First-principles data

Cobalt substituting for lithium (Co$_{\mathrm{Li}}$) (site 2 of 2) in Li2 O4 Rh1 Sc1 in P2/m, No. 10 (1 of 8 replaced) was studied in DFT (PBEsol), where its net spin moment of the cell equals 2.009 μB and its largest spin moment on one atom equals 2.168 μB.

Oxygen substituting for nitrogen (O$_{\mathrm{N}}$) in B1 Cl1 N2 Zr1 in I$\bar{4}$m2, No. 119 (1 of 10 replaced) was studied in r2SCAN meta-GGA, where its net spin moment of the cell equals 1 μB and its largest spin moment on one atom equals 0.277 μB.

Chlorine substituting for tellurium (Cl$_{\mathrm{Te}}$) (3-fold site) in a sheet of diarsenic tritelluride (8.33% Cl doping) was studied in DFT-LDA (remark: doubtful: the moment doesn't fit the electron count, so bands are partly filled on this k-mesh), where its net spin moment of the cell equals 0.556 μB and its largest spin moment on one atom equals 0.035 μB.

Tellurium substituting for copper (Te$_{\mathrm{Cu}}$) (site 2 of 2) in kesterite CZGeS (1 of 8 replaced) was studied in vdW-DF2, where its net spin moment of the cell equals 0.996 μB and its largest spin moment on one atom equals 0.313 μB.

Within r2SCAN meta-GGA, Sb substituting for Cd (site 1 of 2) in Cd2Zn5S7 in Cm (1 in 4) is found to have a net spin moment of the cell of 1 μB and a largest spin moment on one atom of 0.328 μB.

Within DFT-LDA, nitrogen substituting for oxygen (N$_{\mathrm{O}}$) (site 3 of 6) in Ba1 O8 V3 in P2$_1$/m, No. 11 (1 of 32 replaced) is found to have a net spin moment of the cell of 3 μB and a largest spin moment on one atom of 0.610 μB.

Within DFT (PBEsol), palladium substituting for copper (Pd$_{\mathrm{Cu}}$) in Co4 Cu1 Ni1 in P$\bar{6}$, No. 174 (1 of 6 replaced) (remark: doubtful) is found to have a net spin moment of the cell of 43.1 μB.

Within SOGGA, zirconium substituting for magnesium (Zr$_{\mathrm{Mg}}$) in chalcopyrite magnesium silicon diphosphide (1 of 10 replaced) is found to have a net spin moment of the cell of 1.925 μB and a largest spin moment on one atom of 0.717 μB.

Within AM05, niobium substituting for silicon (Nb$_{\mathrm{Si}}$) in beta-trisilicon tetranitride in P6$_3$/m, No. 176 (16.7% Nb doping) (remark: doubtful) is found to have a net spin moment of the cell of 0.250 μB.

Within r2SCAN meta-GGA, a neutral oxygen vacancy (Vac$_{\mathrm{O}}$) (site 4 of 4) in F3 Na2 O4 S1 V1 in P$\bar{1}$, No. 2 (44-atom supercell) is found to have a net spin moment of the cell of 8 μB and a largest spin moment on one atom of 1.633 μB.

Vanadium substituting for niobium in Cl6 Nb1 Rb2 in Fm$\bar{3}$m, No. 225 (1 of 4 replaced) was studied in r2SCAN meta-GGA, where its net spin moment of the cell equals 4 μB.

Within DFT (PBEsol), Sb substituting for Te in Li2BaSiTe4 in I-42m (1 in 16) is found to have a net spin moment of the cell of 0.926 μB and a largest spin moment on one atom of 0.205 μB.

A neutral nitrogen vacancy (V$_{\mathrm{N}}$) (3-fold site) in Mg2 N4 Sr1 W1 in Pmn2$_1$, No. 31 (32-atom supercell) was studied in r2SCAN0, where its net spin moment of the cell equals 1 μB and its largest spin moment on one atom equals 0.228 μB.

Platinum substituting for silicon (Pt$_{\mathrm{Si}}$) in chalcopyrite magnesium silicon arsenide (1 of 16 replaced) was studied in DFT-LDA, where its net spin moment of the cell equals 0.009 μB and its largest spin moment on one atom equals 0.002 μB.

Within MS0, a neutral titanium vacancy (V$_{\mathrm{Ti}}$) in ferrous dititanate in P$\bar{1}$, No. 2 (32-atom supercell) is found to have a net spin moment of the cell of 0.000 μB and a largest spin moment on one atom of 4.118 μB.

Within DFT (PBEsol), Cu substituting for Cd in CdZn4O5 in I-4m2 (1 in 5) is found to have a net spin moment of the cell of 1.074 μB and a largest spin moment on one atom of 0.560 μB.

Antimony substituting for tellurium (Sb$_{\mathrm{Te}}$) (next to 1 Cd and 3 Zn) in Cd2 Mg1 Te4 Zn1 in R3m, No. 160 (1 of 16 replaced) was studied in DFT-LDA (remark: doubtful), where its net spin moment of the cell equals 0.000 μB and its largest spin moment on one atom equals 0.000 μB.

Phosphorus substituting for sulfur (P$_{\mathrm{S}}$) (next to 2 Mo and 1 V) in Mo1 S8 Ti1 V2 in Pmm2, No. 25 (12.5% P doping) was studied in M06-SX, where its net spin moment of the cell equals 1.665 μB and its largest spin moment on one atom equals 1.765 μB.

Within rVV10, calcium substituting for thallium (Ca$_{\mathrm{Tl}}$) (4-fold site) in S4 Tl4 Zr1 in C2/m, No. 12 (1 of 12 replaced) (remark: doubtful) is found to have a net spin moment of the cell of 0.248 μB and a largest spin moment on one atom of 0.049 μB.

Ir substituting for Ge in chalcopyrite ZnGeP2 in I-42d (1 in 8) was studied in vdW-DF-cx (remark: doubtful: the moment doesn't fit the electron count, so bands are partly filled on this k-mesh), where its net spin moment of the cell equals 0.768 μB and its largest spin moment on one atom equals 0.268 μB.

Mercury substituting for gallium (Hg$_{\mathrm{Ga}}$) in L12 Fe$_3$Ga (25% Hg doping) was studied in HSE06 hybrid DFT, where its net spin moment of the cell equals 33.92 μB and its largest spin moment on one atom equals 3.046 μB.

Within DFT (PBEsol), a neutral fluorine vacancy (V$_{\mathrm{F}}$) in lithium fluoride in I4/mmm, No. 139 (32-atom simulation cell, -1.6% equibiaxial strain parallel to (001)) is found to have a net spin moment of the cell of 1 μB and a largest spin moment on one atom of 0.018 μB.

Iridium substituting for ruthenium (Ir$_{\mathrm{Ru}}$) in Ca2 La1 O6 Ru1 in R$\bar{3}$, No. 148 (1 of 4 replaced) was studied in optB88-vdW (remark: doubtful: the moment doesn't fit the electron count, so bands are partly filled on this k-mesh), where its net spin moment of the cell equals 6.85 μB and its largest spin moment on one atom equals 1.849 μB.

Within DFT (PBEsol), a neutral aluminum vacancy (Vac$_{\mathrm{Al}}$) (site 2 of 2) in Al4 O7 V1 in Cmcm, No. 63 (48-atom supercell) is found to have a net spin moment of the cell of 9 μB and a largest spin moment on one atom of 2.180 μB.